We ran PBEsol on LaScO₃ in its perovskite form ((001) film at +1% biaxial strain, space group P21/m, pseudocubic axes a ≤ b, single domain at 0 K and fixed strain) (remark: not checked against measurements) and found that its permittivity between fields of ±1 MV/cm (normal to the film) is 30.4, its polarization induced by 1 MV/cm (normal to the film) is 2.60 μC/cm² and its energy density stored at 1 MV/cm (normal to the film) is 1.31 J/cm³.
When a rutile cell of 16 TiO₂ formula units with substitution of 1 Sr for Ti and 2 F for O (lowest arrangement found, stress-free, space group P1, the ideal rutile cell's axes a ≤ b, single domain at 0 K and fixed strain) is calculated with r²SCAN+rVV10 with PBEsol's Born charges and ε∞ (remark: this method missed its lab check; the rutile cell can't hold a distortion that may lower it; undoped rutile TiO2 comes out much too soft), the permittivity between fields of ±1 MV/cm (along c) is 232, the polarization induced by 1 MV/cm (along c, in the stiffer sense) is 17.86 μC/cm², the energy density stored at 1 MV/cm (along c, in the stiffer sense) is 8.03 J/cm³, the polarization induced by 1 MV/cm (along c, in the softer sense) is 22.96 μC/cm² and the energy density stored at 1 MV/cm (along c, in the softer sense) is 12.58 J/cm³.
When BaCeO₃ in its perovskite form (stress-free, space group Pnma, pseudocubic axes a ≤ b ≤ c, single domain at 0 K and fixed strain) is calculated with r²SCAN+rVV10 with PBEsol's Born charges and ε∞ (remark: not checked against measurements), the permittivity between fields of ±1 MV/cm (along a) is 27.6, the polarization induced by 1 MV/cm (along a) is 2.35 μC/cm² and the energy density stored at 1 MV/cm (along a) is 1.18 J/cm³.
When TiO₂:Hf (rutile, 1 Hf_Ti in 8 f.u.) ((110) film clamped to the lattice of RuO2, space group P1, the ideal rutile cell's axes a ≤ b, single domain at 0 K and fixed strain) is calculated with LDA (remark: the same calculation in r2SCAN+rVV10 missed its lab check; functionals disagree on how polar it is; for one orientation of the dopants; seems to include a switch that may be irreversible; the cell is polar, so this may be a frozen ferroelectric's response; undoped rutile TiO2 comes out much too soft), the permittivity between fields of ±1 MV/cm (normal to the film) is 285, the polarization induced by 1 MV/cm (normal to the film, in the stiffer sense) is 21.77 μC/cm² and the energy density stored at 1 MV/cm (normal to the film, in the stiffer sense) is 7.50 J/cm³.
When perovskite SrTiO₃ with 4 Sr replaced by Ca in a supercell of 8 formula units (one quasi-random cell, (111) film at 0% biaxial strain, space group P1, pseudocubic axes a ≤ b ≤ c, single domain at 0 K and fixed strain) is calculated with LDA (remark: the same calculation in r2SCAN+rVV10 missed its lab check; the perovskite cell's tilts and polarity may come from its cation order; the cell is polar, so this may be a frozen ferroelectric's response; omits the quantum motion that keeps real SrTiO3 non-polar), the permittivity between fields of ±1 MV/cm (normal to the film) is 142, the polarization induced by 1 MV/cm (normal to the film, in the stiffer sense) is 9.91 μC/cm² and the energy density stored at 1 MV/cm (normal to the film, in the stiffer sense) is 4.17 J/cm³.
When anatase TiO2 with 2 Ga for Ti and 2 Sb for Ti in 8 formula units (lowest arrangement found, stress-free, space group P2, the ideal anatase cell's axes a ≤ b, single domain at 0 K and fixed strain) is calculated with r²SCAN+rVV10 with PBEsol's Born charges and ε∞ (remark: this method missed its lab check), the permittivity between fields of ±1 MV/cm (along b) is 20.4, the polarization induced by 1 MV/cm (along b) is 1.72 μC/cm² and the energy density stored at 1 MV/cm (along b) is 0.86 J/cm³.
When the rutile phase of TiO₂ ((101) film at +0.5% biaxial strain, space group P1, the ideal rutile cell's axes, single domain at 0 K and fixed strain) is calculated with PBEsol (remark: the same calculation in r2SCAN+rVV10 missed its lab check; its symmetry isn't settled; undoped rutile TiO2 comes out much too soft), the permittivity between fields of ±1 MV/cm (normal to the film) is 386, the polarization induced by 1 MV/cm (normal to the film, in the stiffer sense) is 33.99 μC/cm² and the energy density stored at 1 MV/cm (normal to the film, in the stiffer sense) is 11.06 J/cm³.
We ran r²SCAN+rVV10 with PBEsol's Born charges and ε∞ on a rutile cell of 8 TiO₂ formula units with substitution of 1 Be for Ti and 2 F for O (lowest arrangement found, stress-free, space group Cm, the ideal rutile cell's axes a ≤ b, single domain at 0 K and fixed strain) (remark: this method missed its lab check; the cell is polar, so this may be a frozen ferroelectric's response; undoped rutile TiO2 comes out much too soft) and found that its permittivity between fields of ±1 MV/cm (along c) is 87.8, its polarization induced by 1 MV/cm (along c) is 7.69 μC/cm² and its energy density stored at 1 MV/cm (along c) is 3.81 J/cm³.
When a rutile cell of 8 TiO₂ formula units with substitution of 2 Ga for Ti and 2 Cl for O (lowest arrangement found, stress-free, space group Cm, the ideal rutile cell's axes a ≤ b, single domain at 0 K and fixed strain) is calculated with r²SCAN+rVV10 with PBEsol's Born charges and ε∞ (remark: this method missed its lab check; the cell is polar, so this may be a frozen ferroelectric's response; undoped rutile TiO2 comes out much too soft), the permittivity between fields of ±1 MV/cm (along c) is 43.6, the polarization induced by 1 MV/cm (along c, in the stiffer sense) is 3.77 μC/cm², the energy density stored at 1 MV/cm (along c, in the stiffer sense) is 1.88 J/cm³, the polarization induced by 1 MV/cm (along c, in the softer sense) is 3.78 μC/cm² and the energy density stored at 1 MV/cm (along c, in the softer sense) is 1.88 J/cm³.
When aluminum-doped TiO₂ anatase (2 Al in place of titanium and 1 vacant oxygen site in 8 formula units) (lowest arrangement found, stress-free, space group P-1, the ideal anatase cell's axes a ≤ b, single domain at 0 K and fixed strain) is calculated with PBEsol (remark: the same calculation in r2SCAN+rVV10 missed its lab check; the anatase cell is partly reconstructed; a lower form of the anatase cell exists), the permittivity between fields of ±1 MV/cm (along b) is 23.2, the polarization induced by 1 MV/cm (along b) is 1.97 μC/cm² and the energy density stored at 1 MV/cm (along b) is 0.98 J/cm³.
We ran PBEsol on anatase TiO2 with 1 Gd for Ti and 1 F for O in 8 formula units (lowest arrangement found, stress-free, space group Cm, the ideal anatase cell's axes a ≤ b, single domain at 0 K and fixed strain) (remark: the same calculation in r2SCAN+rVV10 missed its lab check; the cell is polar, so this may be a frozen ferroelectric's response) and found that its permittivity between fields of ±1 MV/cm (along b) is 117, its polarization induced by 1 MV/cm (along b) is 10.28 μC/cm² and its energy density stored at 1 MV/cm (along b) is 3.97 J/cm³.
When CaTiO₃ in the perovskite structure with 1 Nb and 1 N substituting for Ti and O, respectively, per 8 f.u. (lowest arrangement found, stress-free, space group P1, pseudocubic axes a ≤ b ≤ c, single domain at 0 K and fixed strain) is calculated with PBEsol (remark: the same calculation in r2SCAN+rVV10 missed its lab check; functionals disagree on how polar it is; the cell is polar, so this may be a frozen ferroelectric's response; r2SCAN+rVV10 overestimates undoped CaTiO3's permittivity), the permittivity between fields of ±1 MV/cm (along a) is 155, the polarization induced by 1 MV/cm (along a, in the stiffer sense) is 9.85 μC/cm², the energy density stored at 1 MV/cm (along a, in the stiffer sense) is 4.20 J/cm³, the polarization induced by 1 MV/cm (along a, in the softer sense) is 17.35 μC/cm² and the energy density stored at 1 MV/cm (along a, in the softer sense) is 8.44 J/cm³.
When Al-doped rutile TiO₂ with 2 Al replacing Ti and 1 O vacancy per 8 formula units (lowest arrangement found, (101) film clamped to the lattice of SnO2, space group P1, the ideal rutile cell's axes, single domain at 0 K and fixed strain) is calculated with PBEsol (remark: the same calculation in r2SCAN+rVV10 missed its lab check; the cell is polar, so this may be a frozen ferroelectric's response; undoped rutile TiO2 comes out much too soft), the permittivity between fields of ±1 MV/cm (normal to the film) is 73.7, the polarization induced by 1 MV/cm (normal to the film, in the stiffer sense) is 5.45 μC/cm² and the energy density stored at 1 MV/cm (normal to the film, in the stiffer sense) is 2.59 J/cm³.
We ran LDA on anatase-phase TiO₂ in which silicon replaces 1 of the titanium atoms in 8 formula units ((101) film at +2% biaxial strain, space group Cm, the ideal anatase cell's axes, single domain at 0 K and fixed strain) (remark: the same calculation in r2SCAN+rVV10 missed its lab check) and found that its permittivity between fields of ±1 MV/cm (normal to the film) is 32.3, its polarization induced by 1 MV/cm (normal to the film, in the stiffer sense) is 2.76 μC/cm² and its energy density stored at 1 MV/cm (normal to the film, in the stiffer sense) is 1.38 J/cm³.
We ran r²SCAN+rVV10 with PBEsol's Born charges and ε∞ on anatase TiO2 with 1 La for Ti and 1 Sb for Ti in 8 formula units (lowest arrangement found, stress-free, space group P1, the ideal anatase cell's axes a ≤ b, single domain at 0 K and fixed strain) (remark: this method missed its lab check; the cell is polar, so this may be a frozen ferroelectric's response) and found that its permittivity between fields of ±1 MV/cm (along b) is 67.5, its polarization induced by 1 MV/cm (along b, in the stiffer sense) is 4.29 μC/cm², its energy density stored at 1 MV/cm (along b, in the stiffer sense) is 1.85 J/cm³, its polarization induced by 1 MV/cm (along b, in the softer sense) is 7.48 μC/cm² and its energy density stored at 1 MV/cm (along b, in the softer sense) is 2.67 J/cm³.
We ran LDA on SrTiO₃ in its perovskite form ((001) film clamped to the lattice of SrMoO3, space group Ima2, pseudocubic axes a ≤ b, single domain at 0 K and fixed strain) (remark: the same calculation in r2SCAN+rVV10 missed its lab check; the cell is polar, so this may be a frozen ferroelectric's response; omits the quantum motion that keeps real SrTiO3 non-polar) and found that its permittivity between fields of ±1 MV/cm (normal to the film) is 98.2, its polarization induced by 1 MV/cm (normal to the film) is 8.61 μC/cm² and its energy density stored at 1 MV/cm (normal to the film) is 4.14 J/cm³.
We ran PBEsol on anatase TiO2 with 4 Sc for Ti and 2 O vacancies in 8 formula units (lowest arrangement found, stress-free, space group C2/m, the ideal anatase cell's axes a ≤ b, single domain at 0 K and fixed strain) (remark: the same calculation in r2SCAN+rVV10 missed its lab check; the anatase cell is partly reconstructed) and found that its permittivity between fields of ±1 MV/cm (along c) is 18.0, its polarization induced by 1 MV/cm (along c) is 1.50 μC/cm² and its energy density stored at 1 MV/cm (along c) is 0.75 J/cm³.
We ran LDA on MgO in the rock-salt structure with Ba occupying 2 of the 16 Mg sites in the cell (one quasi-random cell, stress-free, space group Fmm2, pseudocubic axes a ≤ b ≤ c, single domain at 0 K and fixed strain) (remark: not checked against measurements; the rock-salt cell is partly reconstructed; r2SCAN+rVV10 misses the rise in permittivity seen in real (Be,Mg)O films) and found that its permittivity between fields of ±1 MV/cm (along c) is 12.6, its polarization induced by 1 MV/cm (along c, in the stiffer sense) is 1.01 μC/cm², its energy density stored at 1 MV/cm (along c, in the stiffer sense) is 0.51 J/cm³, its polarization induced by 1 MV/cm (along c, in the softer sense) is 1.04 μC/cm² and its energy density stored at 1 MV/cm (along c, in the softer sense) is 0.52 J/cm³.
We ran LDA on CaTiO₃ in the perovskite structure with 1 La and 1 N substituting for Ca and O, respectively, per 8 f.u. (lowest arrangement found, stress-free, space group P1, pseudocubic axes a ≤ b ≤ c, single domain at 0 K and fixed strain) (remark: the same calculation in r2SCAN+rVV10 missed its lab check; functionals disagree on how polar it is; the cell is polar, so this may be a frozen ferroelectric's response; r2SCAN+rVV10 overestimates undoped CaTiO3's permittivity) and found that its permittivity between fields of ±1 MV/cm (along c) is 130, its polarization induced by 1 MV/cm (along c, in the stiffer sense) is 10.96 μC/cm², its energy density stored at 1 MV/cm (along c, in the stiffer sense) is 4.67 J/cm³, its polarization induced by 1 MV/cm (along c, in the softer sense) is 11.84 μC/cm² and its energy density stored at 1 MV/cm (along c, in the softer sense) is 4.73 J/cm³.
We ran LDA on RP Ba₂ZrO₄ ((001) film at 0% biaxial strain, space group P42/ncm, the ideal Ruddlesden-Popper cell's axes a ≤ b, single domain at 0 K and fixed strain) (remark: not checked against measurements; functionals give different space groups) and found that its permittivity between fields of ±1 MV/cm (normal to the film) is 19.7, its polarization induced by 1 MV/cm (normal to the film) is 1.66 μC/cm² and its energy density stored at 1 MV/cm (normal to the film) is 0.83 J/cm³.
When KTaO₃ in its perovskite form ((001) film at -3% biaxial strain, space group P4mm, pseudocubic axes a ≤ b, single domain at 0 K and fixed strain) is calculated with r²SCAN+rVV10 with PBEsol's Born charges and ε∞ (remark: this method missed its lab check; functionals give different space groups; the soft mode is very sensitive to the pseudopotentials), the permittivity between fields of ±1 MV/cm (normal to the film) is 16.4, the polarization induced by 1 MV/cm (normal to the film, in the stiffer sense) is 1.33 μC/cm² and the energy density stored at 1 MV/cm (normal to the film, in the stiffer sense) is 0.65 J/cm³.
We ran LDA on TiO₂:Ga,Ta (rutile, 4 Ga_Ti + 4 Ta_Ti in 8 f.u.) (lowest arrangement found, stress-free, space group P-421m, the ideal rutile cell's axes a ≤ b, single domain at 0 K and fixed strain) (remark: the same calculation in r2SCAN+rVV10 missed its lab check; undoped rutile TiO2 comes out much too soft) and found that its permittivity between fields of ±1 MV/cm (along b) is 33.9, its polarization induced by 1 MV/cm (along b) is 2.91 μC/cm² and its energy density stored at 1 MV/cm (along b) is 1.46 J/cm³.
We ran PBEsol on TiO₂:Y,Ta (rutile, 1 Y_Ti + 1 Ta_Ti in 8 f.u.) (lowest arrangement found, stress-free, space group Cm, the ideal rutile cell's axes a ≤ b, single domain at 0 K and fixed strain) (remark: the same calculation in r2SCAN+rVV10 missed its lab check; the cell is polar, so this may be a frozen ferroelectric's response; undoped rutile TiO2 comes out much too soft) and found that its permittivity between fields of ±1 MV/cm (along b) is 129, its polarization induced by 1 MV/cm (along b, in the stiffer sense) is 9.69 μC/cm², its energy density stored at 1 MV/cm (along b, in the stiffer sense) is 4.12 J/cm³, its polarization induced by 1 MV/cm (along b, in the softer sense) is 13.00 μC/cm² and its energy density stored at 1 MV/cm (along b, in the softer sense) is 5.98 J/cm³.
When anatase-phase TiO₂ in which tin replaces 3 of the titanium atoms in 8 formula units (one quasi-random cell, stress-free, space group P2, the ideal anatase cell's axes a ≤ b, single domain at 0 K and fixed strain) is calculated with r²SCAN+rVV10 with PBEsol's Born charges and ε∞ (remark: this method missed its lab check), the permittivity between fields of ±1 MV/cm (along b) is 40.8, the polarization induced by 1 MV/cm (along b, in the stiffer sense) is 3.49 μC/cm², the energy density stored at 1 MV/cm (along b, in the stiffer sense) is 1.69 J/cm³, the polarization induced by 1 MV/cm (along b, in the softer sense) is 3.56 μC/cm² and the energy density stored at 1 MV/cm (along b, in the softer sense) is 1.73 J/cm³.
When CaTiO₃ in the perovskite structure with 1 Sc and 1 F substituting for Ti and O, respectively, per 8 f.u. (lowest arrangement found, stress-free, space group P1, pseudocubic axes a ≤ b ≤ c, single domain at 0 K and fixed strain) is calculated with PBEsol (remark: the same calculation in r2SCAN+rVV10 missed its lab check; functionals disagree on how polar it is; seems to include a switch that may be irreversible; the cell is polar, so this may be a frozen ferroelectric's response; r2SCAN+rVV10 overestimates undoped CaTiO3's permittivity), the permittivity between fields of ±1 MV/cm (along b) is 168, the polarization induced by 1 MV/cm (along b, in the stiffer sense) is 9.83 μC/cm², the energy density stored at 1 MV/cm (along b, in the stiffer sense) is 3.89 J/cm³, the polarization induced by 1 MV/cm (along b, in the softer sense) is 19.77 μC/cm² and the energy density stored at 1 MV/cm (along b, in the softer sense) is 5.59 J/cm³.
When rutile TiO2 with 2 Al for Ti and 1 O vacancy in 16 formula units (lowest arrangement found, (101) film strained 50% of the way to the lattice of MoO2, space group P1, the ideal rutile cell's axes, single domain at 0 K and fixed strain) is calculated with PBEsol (remark: the same calculation in r2SCAN+rVV10 missed its lab check; the rutile cell can't hold a distortion that may lower it; for one orientation of the dopants; seems to include a switch that may be irreversible; the cell is polar, so this may be a frozen ferroelectric's response; undoped rutile TiO2 comes out much too soft), the permittivity between fields of ±1 MV/cm (normal to the film) is 246, the polarization induced by 1 MV/cm (normal to the film, in the stiffer sense) is 9.79 μC/cm² and the energy density stored at 1 MV/cm (normal to the film, in the stiffer sense) is 4.32 J/cm³.
When anatase TiO2 with 2 Ga for Ti and 1 W for Ti in 8 formula units (lowest arrangement found, stress-free, space group Cm, the ideal anatase cell's axes a ≤ b, single domain at 0 K and fixed strain) is calculated with LDA (remark: the same calculation in r2SCAN+rVV10 missed its lab check), the permittivity between fields of ±1 MV/cm (along b) is 36.0, the polarization induced by 1 MV/cm (along b, in the stiffer sense) is 3.07 μC/cm², the energy density stored at 1 MV/cm (along b, in the stiffer sense) is 1.51 J/cm³, the polarization induced by 1 MV/cm (along b, in the softer sense) is 3.13 μC/cm² and the energy density stored at 1 MV/cm (along b, in the softer sense) is 1.56 J/cm³.
We ran PBEsol on KNbO₃ in its perovskite form ((001) film at +1% biaxial strain, space group Amm2, pseudocubic axes a ≤ b, single domain at 0 K and fixed strain) (remark: the same calculation in r2SCAN+rVV10 missed its lab check; the cell is polar, so this may be a frozen ferroelectric's response) and found that its permittivity between fields of ±1 MV/cm (normal to the film) is 165, its polarization induced by 1 MV/cm (normal to the film) is 14.56 μC/cm² and its energy density stored at 1 MV/cm (normal to the film) is 5.12 J/cm³.
When Y-doped rutile TiO₂ with 2 Y replacing Ti and 1 O vacancy per 8 formula units (lowest arrangement found, (110) film clamped to the lattice of RuO2, space group Cm, the ideal rutile cell's axes a ≤ b, single domain at 0 K and fixed strain) is calculated with r²SCAN+rVV10 with PBEsol's Born charges and ε∞ (remark: this method missed its lab check; the rutile cell is partly reconstructed; for one orientation of the dopants; the cell is polar, so this may be a frozen ferroelectric's response; undoped rutile TiO2 comes out much too soft), the permittivity between fields of ±1 MV/cm (normal to the film) is 13.6, the polarization induced by 1 MV/cm (normal to the film) is 1.12 μC/cm² and the energy density stored at 1 MV/cm (normal to the film) is 0.56 J/cm³.
We ran PBEsol on a rutile cell of 8 TiO₂ formula units with substitution of 1 Y for Ti and 1 Cl for O (lowest arrangement found, stress-free, space group Cm, the ideal rutile cell's axes a ≤ b, single domain at 0 K and fixed strain) (remark: the same calculation in r2SCAN+rVV10 missed its lab check; the cell is polar, so this may be a frozen ferroelectric's response; undoped rutile TiO2 comes out much too soft) and found that its permittivity between fields of ±1 MV/cm (along a) is 98.3, its polarization induced by 1 MV/cm (along a, in the stiffer sense) is 8.22 μC/cm², its energy density stored at 1 MV/cm (along a, in the stiffer sense) is 3.68 J/cm³, its polarization induced by 1 MV/cm (along a, in the softer sense) is 9.01 μC/cm² and its energy density stored at 1 MV/cm (along a, in the softer sense) is 3.59 J/cm³.
We ran LDA on gallium-doped TiO₂ anatase (2 Ga in place of titanium and 1 vacant oxygen site in 8 formula units) (lowest arrangement found, stress-free, space group C2/m, the ideal anatase cell's axes a ≤ b, single domain at 0 K and fixed strain) (remark: the same calculation in r2SCAN+rVV10 missed its lab check; the anatase cell is probably only metastable) and found that its permittivity between fields of ±1 MV/cm (along b) is 24.7, its polarization induced by 1 MV/cm (along b) is 2.09 μC/cm² and its energy density stored at 1 MV/cm (along b) is 1.03 J/cm³.
When a periodic stack of TiO₂ and GeO₂ (001) layers sharing one rutile lattice (7 and 1 cation planes in turn, stress-free, space group C2/m, the ideal rutile cell's axes a ≤ b, single domain at 0 K and fixed strain) is calculated with r²SCAN+rVV10 with PBEsol's Born charges and ε∞ (remark: this method missed its lab check; undoped rutile TiO2 comes out much too soft), the permittivity between fields of ±1 MV/cm (normal to the layers) is 148, the polarization induced by 1 MV/cm (normal to the layers) is 13.06 μC/cm² and the energy density stored at 1 MV/cm (normal to the layers) is 6.20 J/cm³.